the reaction dmbd* + O* → CH3C(CH)C(CH2)CH3* + OH* on Ru(10-11), dmbd: 2,3-dimethylbutadiene
functional: rev-vdW-DF2
C-H bond length in the transition state (breaking bond): 1.37 angstrom
H-O separation at the saddle point for the nascent bond: 1.36 angstrom
modulus of the imaginary harmonic frequency of the transition structure on a rigid slab: 1542 cm-1
net Bader charge of the adsorbate at the transition state: -1.14 e
ZPE correction to E_a,fwd: -0.17 eV

CH2CHCO + O → CH2CCO + OH reaction with all species adsorbed on Rh(111)
functional: rev-vdW-DF2
C-H bond length in the transition state (breaking bond): 1.42 angstrom
H-O separation at the saddle point for the nascent bond: 1.27 angstrom
modulus of the imaginary harmonic frequency of the transition structure on a rigid slab: 1613 cm-1
net Bader charge of the adsorbate at the transition state: -0.86 e
ZPE correction to E_a,fwd: -0.17 eV